{"compound": "FePtNi(11-20) surface", "space_group": "P3m1, #156", "system": "film thickness 6.6 Å", "method": "PBEsol", "net spin moment [μ_B/atom]": 1.32}
{"compound": "Sn2GeSiO8", "space_group": "P-1, #2", "method": "SevenNet-l3i5+D3(BJ) (machine-learned potential)", "formation energy [eV atom⁻¹]": -1.92}
{"compound": "LiSc2Ga2", "space_group": "P4/mbm, #127", "method": "PET-MAD-S 1.6 (machine-learned potential)", "elastic stiffness constant C11 [GPa]": 44.31, "elastic stiffness constant C12 [GPa]": 62.26, "elastic stiffness constant C13 [GPa]": 62.09, "elastic stiffness constant C33 [GPa]": 94.14, "elastic stiffness constant C44 [GPa]": 57.43}
{"compound": "Be2Zn3Se2Te3", "space_group": "Cm", "system": "Sb substituting for Te (site 2 of 3), 1 in 9", "method": "r2SCAN", "unit cell dimension a [angstrom]": 7.015, "cell parameter along the b axis [angstrom]": 4.053, "c [angstrom]": 16.90, "average nearest-neighbor distance at the 4-coordinate dopant site [angstrom]": 2.548, "relative change in volume per atom [%]": -0.485}
{"compound": "In3GaSe4", "space_group": "P2_1/m, #11", "system": "freestanding sheet, 1L", "method": "PBE+D3(BJ)", "remark": "doubtful", "ionization energy [eV]": 6.00}
{"compound": "schafarzikite-type zinc antimonite", "system": "Li_i× defect, calculated in a cell of 28 atoms", "method": "PBE", "largest displacement magnitude among host-lattice atoms [angstrom]": 0.787}
{"compound": "beta-Sb2Te3", "space_group": "C2/m", "method": "PBEsol", "remark": "doubtful: the k-mesh, or the interpolation on it, may be too coarse", "unit cell dimension a [angstrom]": 7.561, "cell parameter along the b axis [angstrom]": 21.94, "c [angstrom]": 4.447}
{"compound": "YSc2N3", "space_group": "P2/m, #10", "system": "V_Y× defect, calculated in a cell of 24 atoms", "method": "PW91", "remark": "doubtful: the moment doesn't fit the electron count, so bands are partly filled on this k-mesh", "total spin moment per cell [μ_B]": 1.579, "largest single-site spin moment (m_max) [μ_B]": 0.362}
{"compound": "LiAg2Cd(110) surface", "space_group": "Fm-3m, #225", "system": "film thickness 7.0 Å", "method": "r2SCAN+D3(BJ)", "electron work function [eV]": 3.97}
{"compound": "WMo2(001) surface", "space_group": "Fmmm, #69", "system": "film thickness 6.7 Å", "method": "LDA", "remark": "doubtful: it includes the strain energy of another functional's geometry", "specific surface energy [J m⁻²]": 3.44}
{"compound": "Ge2N2O", "space_group": "Cm, #8", "system": "V_O× defect, 30-atom supercell, referenced to the pure elements", "method": "PW91", "remark": "doubtful: it includes the strain energy of another functional's geometry", "E_form [eV]": 2.89}
{"compound": "BaCaTi2O6", "space_group": "Cm", "method": "PBE", "theoretical Eg [eV]": 2.13}
{"compound": "CuIn5S4Se4", "space_group": "Cmm2", "system": "neutral S vacancy (next to 1 Cu and 2 In), 28-atom cell", "method": "PBE", "theoretical energy gap between occupied and unoccupied states [eV]": 0.000}
{"compound": "K4ZnAsP", "space_group": "R3m, #160", "method": "PET-OMat-S (machine-learned potential)", "bulk modulus K [GPa]": 16}
{"compound": "1T-PtSSe", "system": "freestanding sheet, 3L", "method": "PBE+D3(BJ)", "remark": "doubtful", "electron work function [eV]": 5.61}
{"compound": "Td-tantalum iridium telluride", "system": "freestanding sheet, 2L", "method": "PBE+D3(BJ)", "electron work function [eV]": 4.32}
{"compound": "W2MoS5Se", "space_group": "Cm, #8", "system": "freestanding sheet, 2L", "method": "HSEsol", "theoretical Eg [eV]": 1.71}
{"compound": "La2NiS4(100) surface", "space_group": "I4/mmm, #139", "system": "film thickness 9.4 Å", "method": "PW91", "electron work function [eV]": 5.03}
{"compound": "Mo4SSe7", "space_group": "Pm, #6", "method": "rev-vdW-DF2", "unit cell dimension a [angstrom]": 5.688, "cell parameter along the b axis [angstrom]": 3.285, "c [angstrom]": 12.95}
{"compound": "PtCu3(111) surface", "space_group": "Pm-3m, #221", "system": "film thickness 4.3 Å", "method": "PET-OMAD-S (machine-learned potential)", "specific surface energy [J m⁻²]": 1.67}
{"compound": "CdHgSeTe(11-20) surface", "space_group": "P3m1, #156", "system": "film thickness 6.8 Å", "method": "SevenNet-l3i5 (machine-learned potential)", "specific surface energy [J m⁻²]": 0.12}
{"compound": "GaAlSb2(010) surface", "space_group": "Cm, #8", "system": "film thickness 11.2 Å", "method": "PET-OMat-S (machine-learned potential)", "specific surface energy [J m⁻²]": 0.26}
{"compound": "Sb2Se3 (antimony selenide)", "space_group": "Pnma, #62", "method": "HSE06", "theoretical Eg [eV]": 1.23, "observed": "band gap = 1.2 eV (300 K)"}
{"compound": "2H-tungsten ditelluride", "system": "freestanding sheet, 2L", "method": "rev-vdW-DF2", "electron affinity [eV]": 3.85}
{"compound": "NiCu2Al3(10-10) surface", "space_group": "P-3m1, #164", "system": "film thickness 10.7 Å", "method": "optB86b-vdW", "electron work function [eV]": 4.61}
{"compound": "TaNi2", "space_group": "I4/mmm", "system": "(001) surface, 15.6 Å film", "method": "PBE", "electron work function [eV]": 5.05}
{"compound": "Hf2Ti5N7", "space_group": "C2/m, #12", "method": "r2SCAN+rVV10", "formation energy [eV atom⁻¹]": -2.00}
{"compound": "Ge3Sn", "space_group": "P3m1", "system": "(11-20) surface, 8.3 Å film, hydrogen-capped", "method": "WC", "remark": "doubtful: it includes the strain energy of another functional's geometry", "excess energy per unit surface area vs. the bulk and free H2 molecules [J m⁻²]": 0.242}
{"compound": "CuBiOTe(100) surface", "space_group": "P4/nmm, #129", "system": "film thickness 8.0 Å", "method": "PBE+D3", "remark": "doubtful: the gap is so narrow that the bands may be crossed or inverted", "theoretical Eg [eV]": 0.14, "observed": "bulk CuBiOTe (P4/nmm): band gap = 0.4 eV (approximate value)"}
{"compound": "zincblende cadmium selenide(110) surface", "system": "film thickness 6.5 Å", "method": "r2SCAN", "ionization energy [eV]": 5.88, "observed": "CdSe (wurtzite, P63mc): ionisation energy = 6.62 eV ((110) face, photothreshold)"}
{"compound": "In4AlGa3O12", "space_group": "R3", "method": "MACE-MPA-0 (machine-learned potential)", "polycrystalline shear modulus in the Voigt-Reuss-Hill approximation [GPa]": 75.33, "E_VRH [GPa]": 197.8, "maximum phonon frequency at Γ (simulation cell) [cm^-1]": 622.2, "polycrystalline Poisson's ratio ν (Hill average)": 0.313, "aggregate compressional wave velocity VP [km/s]": 6.536, "aggregate shear-wave velocity VS [km/s]": 3.409}
{"compound": "GaAl5As3P3", "space_group": "Pmm2, #25", "method": "PBE", "static dielectric constant κ": 11.5}